Formula; Symmetry; Functional; Result
W4Si8N16F; No. 187; a learned potential, on a structure that the potential relaxed and DFT didn't; "volume after relaxation with a machine-learning interatomic potential instead of DFT 10.51 Å^3/atom; energy of formation ΔEf from a machine-learned interatomic potential at the geometry optimized with that potential rather than DFT -1.038 eV/atom; energy relative to competing phases from a machine-learning potential, on a geometry optimized with the potential but not with DFT 70 meV/atom"
LiY4GaSi2; No. 140; r2SCAN meta-GGA; magnetic moment per atom 0.00 μB/atom
Ra7Ba25O32; No. 221; DFT-LDA; "shear modulus of elasticity 38 GPa; Young's modulus E 99 GPa"
RbDyTe2(10-11) surface; No. 166; r2SCAN meta-GGA; surface energy σ 0.40 J/m2
MnIrTe; No. 216; r2SCAN meta-GGA; "shear modulus of elasticity 31 GPa; Young's modulus E 87 GPa"
Hf2Ga2N; No. 194; r2SCAN meta-GGA; "shear modulus of elasticity 73 GPa; Young's modulus E 186 GPa"
BeInAlSiN4; No. 7; r2SCAN meta-GGA; bulk modulus B 197 GPa
Ge3Se5; Pmmn; r2SCAN meta-GGA; "ρ 4.88 g/cm^3; decomposition energy ΔEd (compound minus competing phases) 87 meV/atom; cohesive energy 3.24 eV/atom; density of states at the Fermi level 0.09 per eV per atom"